Computed values

At the PW91 level, ZrMoN2 (space group P-3m1) (in the unit cell of TiMoN2) shows a DOS within ~0.2 eV of EF of 0.300 states/eV per atom and a mean Fermi velocity ⟨vF⟩ of 3.875 10⁵ m/s.

At the DFT (PBE) level, CoNiGeSi (space group P21) (+1.5% biaxial strain parallel to (010)) shows a DOS within ~0.2 eV of EF of 0.455 states/eV per atom.

According to DFT (r2SCAN), YPd2Sb2 (space group P4/nmm) has a DOS within ~0.2 eV of EF of 0.466 states/eV per atom.

According to WC, TaGaP (space group P-62m) (under uniaxial strain of +1.5% in the [0001] direction) has a DOS within ~0.2 eV of EF of 0.484 states/eV per atom.

According to DFT (PBE), BaSrRu2O6 (space group Amm2) has a DOS within ~0.2 eV of EF of 0.640 states/eV per atom.

At the DFT (r2SCAN) level, B4N3Sb (space group Pmm2) shows a DOS within ~0.2 eV of EF of 0.272 states/eV per atom.

Experiment gives Ru (P63/mmc) a shear modulus of 172 GPa. Experiment gives Ru (cph, P63/mmc) a Young's modulus of 417 GPa. At the DFT (LDA) level, Ru (space group Fm-3m) shows a DOS within ~0.2 eV of EF of 1.015 states/eV per atom, a mean Fermi velocity ⟨vF⟩ of 7.173 10⁵ m/s, a shear modulus (VRH average) of 216.9 GPa, a Hill Young's modulus EH of 541.4 GPa, a single-crystal elastic constant C11 of 551.2 GPa and a single-crystal elastic constant C12 of 261.9 GPa.

According to DFT (LDA), MnFePtNi5 (space group P4/mmm) has a DOS within ~0.2 eV of EF of 0.807 states/eV per atom, a spin polarization P close to the Fermi level of -24.99 % and a highest spin magnetic moment among all atomic sites of 3.140 Bohr magnetons.